Computed values

[r²SCAN] double perovskite NbCoSr2O6(110) surface in No. 225, spin polarisation off: surface energy γ = 1.7 J m⁻²
[r2SCAN+rVV10] Ag2HgGeSe4 in I-4, (001) surface (remark: may be polar): surface energy γ = 0.4 J m⁻²
[r²SCAN] PtTl in P6/mmm, (10-12) surface: surface energy γ = 0.7 J m⁻²
[r2SCAN+rVV10] orthorhombic S8O(111) surface in No. 29: surface energy γ = 0.2 J m⁻²
[r2SCAN+rVV10] orthorhombic Zr3SiO(130) surface in No. 63: surface energy γ = 1.8 J m⁻²
[r²SCAN] cubic Cu5Mg(211) surface in No. 216: surface energy γ = 1.5 J m⁻²
[r²SCAN] WReB in Fmmm, (113) surface: surface energy γ = 3.1 J m⁻²
[r²SCAN] trigonal CrTiAs2(10-12) surface in No. 164: surface energy γ = 1.4 J m⁻²
[r²SCAN] monoclinic CsBC2F8(001) surface in No. 11: surface energy γ = 0.1 J m⁻²
[RPBE] MoPt2-type Pt2W(015) surface: surface energy γ = 2.2 J m⁻²
[r²SCAN] KBaVO4 in Pnma, (111) surface: surface energy γ = 0.6 J m⁻²
[r²SCAN] tetragonal Ga5CuSc(102) surface in No. 123: surface energy γ = 0.9 J m⁻²
[r²SCAN] rhombohedral Ir2La3(10-10) surface in No. 148 (remark: perhaps lowered by a distortion): surface energy γ = 0.8 J m⁻²
[r²SCAN] cubic Sc2MnSe4(111) surface in No. 227: surface energy γ = 0.7 J m⁻²
[r²SCAN] tetragonal Al4CoEr2Ge2(001) surface in No. 139, spin polarisation off: surface energy γ = 1.1 J m⁻²
[r²SCAN] hexagonal RbSrCO3F(10-10) surface in No. 187: surface energy γ = 0.4 J m⁻²
[r²SCAN] cubic Be2PtMn(210) surface in No. 225: surface energy γ = 2.1 J m⁻²
[r2SCAN+rVV10] Y6GaTe3Se2 in C2/m, (010) surface: surface energy γ = 1.0 J m⁻²
[r²SCAN] hexagonal Al3ScC3(20-21) surface in No. 194 (remark: may be polar): surface energy γ = 2.2 J m⁻²
[r²SCAN] monoclinic Ga2Si2O7(110) surface in No. 15: surface energy γ = 0.9 J m⁻²
[r2SCAN+rVV10] trigonal Al2CeGe2(10-11) surface in No. 164: surface energy γ = 0.9 J m⁻²
[r²SCAN] PbAs2O4 in P21/c, (001) surface: surface energy γ = 0.3 J m⁻²
[r²SCAN] W5N6 in P63/mcm, (10-12) surface: surface energy γ = 2.8 J m⁻²
[r2SCAN+U+rVV10] trigonal Mg4NiO6H2(0001) surface in No. 147: surface energy γ = 0.3 J m⁻²
[r²SCAN] thortveitite (Sc2Si2O7), (110) surface: surface energy γ = 1.0 J m⁻²
[r²SCAN] monoclinic CoZr2Ge2(001) surface in No. 12: surface energy γ = 1.8 J m⁻²
[r²SCAN] orthorhombic GaBaF5(111) surface in No. 19: surface energy γ = 0.5 J m⁻²
[r2SCAN+rVV10] monoclinic SrGa(HAsO4)(AsO4)·2H2O(10-2) surface in No. 4, another termination: surface energy γ = 0.6 J m⁻²
[r²SCAN] Pd5Si in C2/m, (20-3) surface (remark: perhaps lowered by a distortion): surface energy γ = 1.6 J m⁻²
[r²SCAN] cubic AlCsO2(110) surface in No. 227: surface energy γ = 1.1 J m⁻²
[r²SCAN] PrRhSi2 in Cmcm, (131) surface: surface energy γ = 1.4 J m⁻²
[GGA-PBEsol] monoclinic Ni5B2(11-1) surface in No. 15, spin polarisation off: surface energy γ = 2.6 J m⁻²